near-interface Ge dangling-bond defect backed by one Ge and two Si at SiO$_2$ on relaxed Si$_{0.5}$Ge$_{0.5}$(001), 0.5 Å into the Si0.5Ge0.5 from interface 2, total charge 0, reaction: Ge• + H2 → Ge-H + H
functional: r²SCAN
remark: one path at one site in one model; the same calculation in HSE06 missed its lab check
asymptotic reaction energy (separated reactants to separated products): 1.35 eV

α-cristobalite SiO$_2$(101) with a single-silanol density of 4.9 nm⁻², reaction O-SiH2(SiH3)* + H2O → O-SiH2(OH)* + SiH4 (co-reactant's ligand exchange; following O-H* + Si3H8 → O-SiH2(SiH3)* + SiH4; the grafted Si is bonded to one O of the surface), 1.63 nm² surface cell
functional: HSE06-D3(BJ)//r2SCAN+rVV10
remark: r2SCAN+rVV10 missed its lab check on barriers
activation energy from the adsorbed state: 1.56 eV
relative energy of the TS (separated reactants = 0): 0.84 eV
reverse energy barrier from the product state before desorption: 2.39 eV

amorphous HfO$_2$ with a surface OH density of 6.7 nm⁻², surface O atom (bonded to H and Hf, and to Hf of the adsorbate; accepting an H bond from O; 1.7 Å below the adsorbate-free surface's top heavy atom) beside the adsorbed product of the step O-Hf(C5H5)(NMe2)2* + H2O → O-Hf(C5H5)(NMe2)(OH)* + HNMe2 (earlier: HfCp(NMe2)3 binds at O-H and loses NMe2 as HNMe2), coverage 0.84 × 10¹⁴ cm⁻²
functional: PBEsol ΔSCF on r2SCAN+rVV10 geometries
remark: its lab check passed, but had no case like this; one small patch, and a learned potential made the glass; the product may have lower forms
O 1s BE (vs. E$_{vac}$ of the adsorbate-free surface, one-point calibration to experiment): 535.84 eV
O 1s BE shift from the substrate signal: 1.33 eV

gaseous YCl2(NCO), name: dichloro(isocyanato)yttrium
functional: binary-encounter-Bethe (BEB) theory on G0W0 levels//ωB97X-D3(BJ)
remark: not checked against measurements
peak total electron-impact ionisation cross-section: 15.6 Å²
electron energy at the peak of the ionisation cross section: 75 eV

Si$_2$Cl$_6$ on Si-terminated C54 TiSi$_2$(111) with preadsorbed CH$_3$CH(CH$_3$)O (3.7 nm⁻²), 1.36 nm² surface supercell
functional: RPBE//rev-vdW-DF2
remark: the same calculation in rev-vdW-DF2 missed its lab check on clean surfaces; the surface itself rearranges
binding energy to the surface (negative if bound): 0.27 eV
adsorption energy relative to that on the clean surface (positive = destabilized): -0.11 eV

gas-phase oxidative addition CuCp + SiH2Cl2 → Cu(SiH2Cl)CpCl
functional: CCSD(T)//ωB97X-D3(BJ)
remark: the same calculation in ωB97M-V missed its lab check on transition metals' reaction enthalpies; a species has a lower, rearranged form; the bond is only partly broken in the product
reaction enthalpy ΔH$_r$ (298 K): -62.7 kJ/mol

diffusion of the pair of substitutional S and a vacancy on Si sites along the coherent interface of C54 TiSi2(001) with O-terminated α-quartz SiO2(0001), matched at 1:1 surface cells, rotated by 0.1°, SiO2 strained by -2.9% and -3.4%, with a the shortest axis and c the longest
functional: RPBE
remark: the same calculation in r2SCAN missed its lab check; an idealized interface; may depend on the cell's width
migration barrier along [110]: 2.15 eV
migration energy in the plane, orthogonal to [110]: 2.15 eV
migration barrier along the easiest direction, referenced to bulk: 1.26 eV
migration barrier in the easiest direction minus the bulk's, plus the segregation energy: -1.51 eV

rutile SnO2 (P42/mnm), Zn on Sn's site, charge -1, spin 1/2, about Cs symmetry, nucleus: Sn with 6 O at 2.06 to 2.07 Å, 3.72 Å from the atom with the most spin
functional: HSE06
remark: the isotropic part lacks core polarization
principal ¹¹⁹Sn hyperfine coupling constant of smallest magnitude: 7.53 MHz
intermediate-magnitude principal value of the ¹¹⁹Sn hyperfine tensor: 8.73 MHz
largest-magnitude ¹¹⁹Sn A-tensor principal component: 9.09 MHz

K on W's site in amorphous W2C, mean over sites
functional: RPBE on r2SCAN geometries
remark: not checked against measurements; a learned potential made the glass; some hops differ from the host atom's; only 1 site gave a value; sites were chosen for an easy hop of the host's atom
binding energy with an adjacent tungsten vacancy, positive when binding is favorable: 0.97 eV

the gas-phase oxidative addition Rh(C2H4)Cp + HBr → RhH(C2H4)CpBr
functional: ωB97X-D3(BJ)
Hirshfeld atomic charge q(Rh) in the product: 0.35 e

SiH$_2$Cl$_2$* → SiH$_2$Cl* + Cl* on Co/Si-terminated CoSi(100) with 1.9 (Cp) per nm² already adsorbed, 1.56 nm² surface supercell
functional: RPBE//rev-vdW-DF2
remark: not checked against measurements
reaction energy E$_{rxn}$, non-interacting separate adsorbates: -0.02 eV

BH$_2$(ads) on Mo(321) with an initial acetylacetonate coverage of 1.8 per nm², 1.67 nm² cell, acac: acetylacetonate
functional: rev-vdW-DF2
remark: the layer has a lower arrangement that the search missed
shortest interfacial B–Mo bond, adsorbate B to surface Mo: 2.28 Å
shortest interfacial H–Mo bond, adsorbate H to surface Mo: 1.93 Å
adsorbate B–H bond length: 1.30 Å